Relaxed structures from a DFT study of S on Si's site at the Lomer edge dislocation in Si (Fd-3m)

They can include metastable forms and reference structures, such as a clean host or a free molecule. Learned potentials proposed many of the starting structures, and made any amorphous part.

The defect in the dipole's cell (SSi559, charge +2, net moment 0.2 μB), relaxed in r2SCAN:
560
Lattice="19.118 -19.3038 -1.9265 19.1181 19.3038 1.9234 0 0 15.3992" pbc="T T T"
Si 19.197 -17.251 -0.001
Si 21.211 -15.869 -0.004
Si 17.381 -15.844 -0.003
Si 15.896 -11.679 -0.002
Si 19.629 -11.742 -0.003
Si 23.468 -11.736 -0.003
Si 12.129 -11.552 -0.001
Si 25.449 -10.374 -0.002
Si 10.19 -10.292 -0.001
Si 14.052 -10.287 -0.002
Si 17.785 -10.318 -0.003
Si 21.552 -10.348 -0.003
Si 8.276 -6.473 0
Si 12.12 -6.47 -0.002
Si 15.837 -6.297 -0.002
Si 19.54 -6.191 -0.002
Si 23.411 -6.177 -0.002
Si 27.371 -6.057 -0.002
Si 31.279 -6.037 -0.002
Si 10.197 -5.238 -0.002
Si 6.491 -5.021 -0.001
Si 13.904 -5.019 -0.002
Si 17.594 -4.802 -0.002
Si 21.411 -4.813 -0.002
Si 25.317 -4.77 -0.002
Si 33.338 -4.738 -0.001
Si 29.32 -4.577 -0.002
Si 9.004 -1.244 -0.002
Si 11.385 -1.245 -0.001
Si 23.071 -0.981 -0.001
Si 5.414 -0.765 0
Si 14.957 -0.761 -0.002
Si 1.543 -0.708 0.001
Si 35.904 -0.666 -0.002
Si 18.818 -0.619 -0.001
Si 26.698 -0.562 -0.002
Si 31.963 -0.546 -0.002
Si 18.843 -18.593 1.923
Si 17.578 -14.488 1.922
Si 21.394 -14.499 1.922
Si 19.529 -13.109 1.921
Si 23.393 -13.137 1.922
Si 15.823 -12.99 1.923
Si 10.196 -9.012 1.924
Si 14.058 -9.001 1.923
Si 17.788 -8.981 1.921
Si 21.554 -8.957 1.922
Si 25.454 -8.941 1.924
Si 29.318 -8.935 1.924
Si 8.26 -7.748 1.924
Si 12.128 -7.745 1.922
Si 15.903 -7.613 1.921
Si 19.633 -7.56 1.922
Si 23.476 -7.576 1.924
Si 27.385 -7.497 1.926
Si 10.201 -3.993 1.924
Si 6.589 -3.722 1.925
Si 13.815 -3.718 1.922
Si 17.424 -3.408 1.894
Si 21.247 -3.443 1.922
Si 33.465 -3.341 1.924
Si 29.326 -3.118 1.925
Si 8.511 -2.478 1.923
Si 11.89 -2.476 1.924
Si 4.99 -2.096 1.925
Si 15.407 -2.086 1.921
Si 19.259 -1.996 1.912
Si 35.567 -2.017 1.923
Si 27.081 -1.909 1.93
Si 31.57 -1.895 1.924
Si 7.935 1.895 1.924
Si 12.428 1.899 1.926
Si 3.938 2.02 1.924
Si 16.404 2.039 1.936
Si 24.088 2.07 1.918
Si 34.515 2.099 1.922
Si 27.614 2.469 1.92
Si 30.996 2.483 1.926
Si 10.182 3.114 1.925
Si 6.04 3.343 1.923
Si 14.31 3.357 1.927
Si 22.109 3.448 1.894
Si 18.195 3.51 1.938
Si 25.682 3.706 1.917
Si 32.917 3.727 1.924
Si 29.299 3.991 1.923
Si 8.256 7.48 1.924
Si 12.126 7.485 1.926
Si 16.022 7.589 1.93
Si 19.871 7.574 1.927
Si 23.606 7.625 1.925
Si 27.377 7.745 1.923
Si 10.193 8.923 1.925
Si 14.045 8.946 1.926
Si 17.947 8.966 1.926
Si 21.719 8.99 1.924
Si 25.452 9.01 1.924
Si 23.682 12.996 1.924
Si 16.111 13.14 1.925
Si 19.976 13.114 1.926
Si 18.11 14.502 1.925
Si 21.927 14.492 1.924
Si 25.241 -3.42 1.96
Si 23.167 -2.14 1.99
Si 20.195 2.176 1.965
Si 19.197 -17.251 3.848
Si 21.212 -15.869 3.846
Si 17.382 -15.843 3.847
Si 15.896 -11.678 3.848
Si 19.628 -11.742 3.847
Si 23.468 -11.736 3.847
Si 12.128 -11.552 3.848
Si 25.449 -10.374 3.849
Si 14.051 -10.287 3.846
Si 17.785 -10.317 3.847
Si 21.551 -10.348 3.847
Si 12.121 -6.47 3.847
Si 15.846 -6.284 3.835
Si 19.535 -6.192 3.846
Si 31.279 -6.035 3.849
Si 10.196 -5.239 3.848
Si 6.492 -5.022 3.849
Si 13.905 -5.019 3.846
Si 17.603 -4.781 3.83
Si 33.338 -4.738 3.849
Si 9.005 -1.244 3.848
Si 11.385 -1.245 3.849
Si 5.414 -0.765 3.85
Si 14.969 -0.76 3.848
Si 22.743 -0.685 3.829
Si 35.902 -0.665 3.848
Si 26.674 -0.553 3.848
Si 31.959 -0.544 3.849
Si 7.546 0.545 3.849
Si 12.835 0.549 3.849
Si 3.602 0.668 3.849
Si 20.65 0.699 3.809
Si 34.09 0.768 3.847
Si 28.119 1.245 3.849
Si 30.501 1.246 3.849
Si 6.167 4.739 3.849
Si 21.903 4.8 3.842
Si 25.598 5.012 3.843
Si 33.015 5.026 3.849
Si 29.308 5.239 3.847
Si 8.228 6.035 3.85
Si 19.965 6.203 3.849
Si 23.666 6.295 3.837
Si 27.381 6.467 3.845
Si 31.228 6.476 3.846
Si 25.455 10.293 3.85
Si 23.61 11.684 3.849
Si 20.308 17.254 3.848
Si 8.276 -6.476 3.851
Si 23.408 -6.176 3.85
Si 27.379 -6.068 3.864
Si 21.402 -4.813 3.85
Si 25.33 -4.79 3.879
Si 29.32 -4.578 3.852
Si 1.542 -0.707 3.851
Si 18.836 -0.705 3.855
Si 16.772 0.678 3.851
Si 24.537 0.758 3.85
Si 10.187 4.573 3.85
Si 14.203 4.749 3.855
Si 18.08 4.846 3.876
Si 12.145 6.04 3.852
Si 16.081 6.192 3.858
Si 21.721 10.324 3.85
Si 14.054 10.376 3.852
Si 17.953 10.354 3.852
Si 16.035 11.739 3.851
Si 19.876 11.746 3.85
Si 12.13 11.822 3.851
Si 22.123 15.847 3.85
Si 18.294 15.872 3.851
Si 18.843 -18.593 5.772
Si 17.578 -14.488 5.772
Si 21.394 -14.499 5.772
Si 19.529 -13.109 5.771
Si 23.394 -13.138 5.772
Si 15.823 -12.99 5.773
Si 10.195 -9.014 5.774
Si 14.061 -8.996 5.768
Si 17.786 -8.98 5.771
Si 21.551 -8.957 5.772
Si 25.452 -8.941 5.774
Si 29.32 -8.938 5.779
Si 8.255 -7.755 5.773
Si 12.126 -7.746 5.772
Si 15.906 -7.604 5.763
Si 19.63 -7.559 5.772
Si 23.472 -7.576 5.774
Si 27.389 -7.504 5.784
Si 10.197 -3.993 5.773
Si 6.588 -3.721 5.774
Si 13.808 -3.72 5.772
Si 17.392 -3.45 5.771
Si 21.221 -3.439 5.772
Si 25.173 -3.352 5.772
Si 33.462 -3.34 5.773
Si 29.316 -3.113 5.774
Si 8.508 -2.477 5.772
Si 11.885 -2.478 5.774
Si 4.988 -2.096 5.774
Si 15.402 -2.093 5.772
Si 19.207 -2.051 5.777
Si 23.059 -2.025 5.77
Si 35.565 -2.017 5.773
Si 27.063 -1.9 5.775
Si 31.566 -1.893 5.773
Si 7.938 1.894 5.774
Si 12.443 1.897 5.775
Si 3.939 2.02 5.774
Si 16.442 2.027 5.777
Si 20.305 2.063 5.754
Si 24.104 2.093 5.773
Si 34.516 2.099 5.772
Si 27.622 2.479 5.774
Si 30.997 2.479 5.774
Si 10.189 3.111 5.774
Si 6.042 3.342 5.773
Si 14.335 3.346 5.775
Si 18.281 3.443 5.773
Si 22.119 3.457 5.772
Si 25.697 3.72 5.773
Si 32.917 3.725 5.772
Si 29.309 3.996 5.774
Si 8.256 7.48 5.775
Si 12.127 7.484 5.777
Si 16.026 7.585 5.783
Si 19.875 7.567 5.776
Si 23.6 7.611 5.767
Si 27.375 7.742 5.771
Si 10.193 8.923 5.777
Si 14.048 8.944 5.778
Si 17.95 8.961 5.775
Si 21.72 8.985 5.773
Si 25.446 9 5.769
Si 29.307 9.01 5.771
Si 23.683 12.995 5.775
Si 16.112 13.14 5.776
Si 19.977 13.113 5.776
Si 18.111 14.502 5.775
Si 21.927 14.491 5.775
Si 19.197 -17.251 7.698
Si 21.212 -15.869 7.696
Si 17.382 -15.843 7.696
Si 15.896 -11.676 7.697
Si 19.627 -11.741 7.696
Si 23.467 -11.736 7.696
Si 12.133 -11.546 7.7
Si 25.448 -10.376 7.697
Si 10.19 -10.293 7.7
Si 14.057 -10.278 7.698
Si 17.784 -10.315 7.697
Si 21.55 -10.348 7.697
Si 8.274 -6.476 7.697
Si 12.118 -6.471 7.697
Si 15.832 -6.303 7.697
Si 19.533 -6.192 7.697
Si 23.401 -6.171 7.697
Si 27.356 -6.043 7.697
Si 31.274 -6.033 7.697
Si 10.193 -5.24 7.696
Si 6.49 -5.022 7.698
Si 13.902 -5.021 7.697
Si 17.584 -4.808 7.697
Si 21.4 -4.809 7.698
Si 25.293 -4.746 7.697
Si 33.335 -4.737 7.698
Si 29.313 -4.574 7.698
Si 9.005 -1.244 7.697
Si 11.386 -1.245 7.698
Si 5.414 -0.765 7.7
Si 14.973 -0.761 7.698
Si 1.542 -0.708 7.7
Si 18.847 -0.705 7.698
Si 22.725 -0.672 7.698
Si 35.901 -0.665 7.698
Si 26.666 -0.548 7.698
Si 31.958 -0.543 7.698
Si 7.546 0.545 7.698
Si 12.839 0.547 7.698
Si 3.602 0.668 7.698
Si 16.781 0.671 7.698
Si 20.657 0.709 7.698
Si 24.531 0.761 7.698
Si 34.09 0.768 7.697
Si 28.119 1.245 7.698
Si 30.5 1.246 7.699
Si 10.191 4.571 7.699
Si 6.168 4.739 7.698
Si 14.213 4.743 7.698
Si 18.107 4.813 7.699
Si 21.922 4.814 7.699
Si 25.604 5.021 7.699
Si 33.015 5.026 7.698
Si 29.313 5.242 7.699
Si 8.23 6.033 7.699
Si 12.153 6.034 7.698
Si 16.103 6.172 7.699
Si 19.973 6.197 7.699
Si 23.675 6.306 7.699
Si 27.387 6.471 7.699
Si 31.232 6.48 7.699
Si 21.722 10.321 7.699
Si 25.449 10.282 7.698
Si 14.053 10.378 7.7
Si 17.954 10.352 7.7
Si 16.036 11.738 7.7
Si 19.878 11.744 7.7
Si 23.611 11.681 7.698
Si 12.129 11.823 7.701
Si 22.122 15.847 7.7
Si 18.292 15.872 7.7
Si 20.307 17.255 7.698
Si 18.843 -18.593 9.622
Si 17.578 -14.488 9.622
Si 21.393 -14.499 9.621
Si 19.528 -13.109 9.621
Si 23.393 -13.138 9.621
Si 15.823 -12.989 9.622
Si 10.197 -9.011 9.625
Si 14.062 -8.995 9.628
Si 17.786 -8.98 9.623
Si 21.552 -8.957 9.621
Si 25.452 -8.941 9.62
Si 29.321 -8.939 9.615
Si 8.26 -7.748 9.623
Si 12.128 -7.744 9.623
Si 15.907 -7.604 9.631
Si 19.63 -7.559 9.622
Si 23.472 -7.576 9.62
Si 27.389 -7.504 9.61
Si 10.196 -3.994 9.622
Si 6.588 -3.722 9.624
Si 13.808 -3.72 9.622
Si 17.392 -3.45 9.624
Si 21.22 -3.439 9.623
Si 25.173 -3.352 9.623
Si 33.462 -3.34 9.623
Si 29.316 -3.114 9.622
Si 8.508 -2.477 9.622
Si 11.884 -2.479 9.622
Si 4.988 -2.096 9.624
Si 15.402 -2.093 9.623
Si 19.206 -2.051 9.619
Si 23.059 -2.025 9.626
Si 35.565 -2.017 9.622
Si 27.063 -1.9 9.621
Si 31.566 -1.894 9.622
Si 7.938 1.894 9.623
Si 12.442 1.897 9.622
Si 3.939 2.02 9.623
Si 16.441 2.028 9.619
Si 20.305 2.063 9.642
Si 24.104 2.093 9.624
Si 34.516 2.099 9.622
Si 27.621 2.479 9.623
Si 30.997 2.479 9.624
Si 10.19 3.111 9.623
Si 6.042 3.342 9.623
Si 14.335 3.346 9.622
Si 18.281 3.442 9.624
Si 22.119 3.457 9.626
Si 25.697 3.72 9.624
Si 32.917 3.725 9.622
Si 29.308 3.995 9.623
Si 8.257 7.479 9.623
Si 12.131 7.479 9.622
Si 16.026 7.584 9.616
Si 19.875 7.567 9.622
Si 23.601 7.611 9.63
Si 27.376 7.743 9.626
Si 10.199 8.914 9.623
Si 14.049 8.943 9.62
Si 17.951 8.961 9.624
Si 21.721 8.986 9.625
Si 25.447 9.001 9.627
Si 23.682 12.995 9.623
Si 16.11 13.141 9.624
Si 19.975 13.113 9.624
Si 18.11 14.502 9.624
Si 21.926 14.491 9.624
Si 19.196 -17.251 11.548
Si 21.211 -15.869 11.546
Si 17.381 -15.843 11.546
Si 15.896 -11.678 11.548
Si 19.628 -11.742 11.546
Si 23.468 -11.736 11.546
Si 12.129 -11.552 11.55
Si 25.449 -10.374 11.546
Si 10.19 -10.292 11.549
Si 14.052 -10.287 11.548
Si 17.785 -10.317 11.547
Si 21.551 -10.348 11.546
Si 8.277 -6.473 11.549
Si 12.122 -6.469 11.549
Si 19.535 -6.192 11.548
Si 23.408 -6.176 11.544
Si 27.38 -6.068 11.531
Si 31.279 -6.037 11.545
Si 10.197 -5.237 11.548
Si 6.492 -5.021 11.548
Si 13.905 -5.018 11.549
Si 21.402 -4.813 11.544
Si 25.33 -4.791 11.516
Si 33.338 -4.738 11.547
Si 29.32 -4.579 11.543
Si 9.005 -1.244 11.547
Si 11.385 -1.246 11.547
Si 5.414 -0.765 11.549
Si 14.969 -0.761 11.547
Si 1.542 -0.708 11.55
Si 18.835 -0.704 11.541
Si 35.902 -0.665 11.547
Si 26.674 -0.553 11.548
Si 31.959 -0.544 11.547
Si 7.546 0.545 11.547
Si 12.835 0.549 11.547
Si 3.602 0.668 11.548
Si 16.771 0.678 11.545
Si 24.537 0.758 11.546
Si 34.09 0.768 11.546
Si 28.119 1.245 11.547
Si 30.501 1.246 11.549
Si 10.187 4.572 11.547
Si 6.167 4.739 11.548
Si 14.204 4.747 11.543
Si 18.08 4.846 11.521
Si 33.015 5.027 11.546
Si 29.309 5.241 11.549
Si 8.227 6.034 11.548
Si 12.146 6.037 11.547
Si 16.082 6.192 11.54
Si 19.965 6.202 11.549
Si 31.23 6.479 11.547
Si 21.721 10.324 11.548
Si 25.455 10.293 11.548
Si 14.055 10.376 11.546
Si 17.953 10.353 11.547
Si 16.035 11.739 11.548
Si 19.876 11.746 11.549
Si 23.611 11.684 11.548
Si 12.13 11.822 11.546
Si 22.122 15.847 11.549
Si 18.292 15.872 11.549
Si 20.307 17.254 11.548
Si 15.847 -6.284 11.56
Si 17.603 -4.781 11.564
Si 22.743 -0.685 11.567
Si 20.65 0.699 11.587
Si 21.904 4.801 11.555
Si 25.598 5.012 11.555
Si 23.666 6.295 11.56
Si 27.381 6.467 11.551
Si 25.241 -3.42 13.435
Si 23.167 -2.14 13.407
Si 20.195 2.176 13.431
Si 18.844 -18.593 13.472
Si 17.578 -14.488 13.472
Si 21.394 -14.499 13.471
Si 19.529 -13.109 13.471
Si 23.393 -13.137 13.471
Si 15.823 -12.991 13.472
Si 10.196 -9.011 13.474
Si 14.058 -9.001 13.473
Si 17.788 -8.981 13.473
Si 21.554 -8.957 13.471
Si 25.454 -8.941 13.471
Si 29.318 -8.935 13.471
Si 8.26 -7.748 13.473
Si 12.128 -7.745 13.472
Si 15.903 -7.613 13.474
Si 19.633 -7.56 13.472
Si 23.476 -7.576 13.47
Si 27.385 -7.497 13.469
Si 10.202 -3.992 13.473
Si 6.589 -3.722 13.474
Si 13.815 -3.717 13.473
Si 17.424 -3.408 13.501
Si 21.247 -3.442 13.473
Si 33.465 -3.342 13.473
Si 29.327 -3.119 13.47
Si 8.511 -2.477 13.472
Si 11.89 -2.475 13.473
Si 4.99 -2.096 13.474
Si 15.407 -2.086 13.475
Si 19.258 -1.996 13.484
Si 35.567 -2.018 13.472
Si 27.082 -1.91 13.465
Si 31.57 -1.895 13.472
Si 7.935 1.894 13.473
Si 12.429 1.898 13.471
Si 3.938 2.02 13.473
Si 16.405 2.038 13.46
Si 24.088 2.07 13.48
Si 34.515 2.099 13.471
Si 27.614 2.47 13.476
Si 30.996 2.483 13.471
Si 10.182 3.113 13.473
Si 6.04 3.342 13.472
Si 14.311 3.356 13.471
Si 22.109 3.449 13.504
Si 18.195 3.51 13.46
Si 25.683 3.706 13.48
Si 32.917 3.727 13.47
Si 29.3 3.993 13.473
Si 8.256 7.48 13.472
Si 12.126 7.485 13.471
Si 16.022 7.589 13.469
Si 19.871 7.574 13.471
Si 23.606 7.625 13.473
Si 27.377 7.745 13.474
Si 10.192 8.924 13.471
Si 14.045 8.946 13.471
Si 17.947 8.966 13.473
Si 21.719 8.99 13.474
Si 25.452 9.01 13.472
Si 23.683 12.996 13.473
Si 16.111 13.14 13.474
Si 19.976 13.113 13.474
Si 18.11 14.502 13.474
Si 21.927 14.492 13.474
Si 7.546 0.545 15.398
Si 12.828 0.555 15.398
Si 3.603 0.668 15.398
Si 16.735 0.707 15.398
Si 24.559 0.745 15.398
Si 34.092 0.767 15.396
S 20.384 0.993 15.397
Si 28.138 1.239 15.397
Si 30.515 1.251 15.398
Si 10.185 4.573 15.398
Si 6.166 4.739 15.397
Si 14.2 4.75 15.398
Si 21.916 4.838 15.399
Si 18.073 4.859 15.398
Si 25.601 5.017 15.398
Si 33.015 5.025 15.397
Si 29.309 5.239 15.398
Si 8.227 6.035 15.398
Si 12.142 6.041 15.398
Si 16.075 6.199 15.399
Si 19.962 6.213 15.399
Si 23.681 6.317 15.398
Si 27.384 6.469 15.398
Si 31.229 6.476 15.397
Si 21.72 10.325 15.399
Si 25.454 10.293 15.399
Si 14.054 10.376 15.398
Si 17.952 10.354 15.399
Si 16.034 11.739 15.399
Si 19.875 11.747 15.399
Si 23.61 11.684 15.398
Si 12.129 11.823 15.398
Si 22.123 15.847 15.399
Si 18.293 15.872 15.4
Si 20.308 17.255 15.398
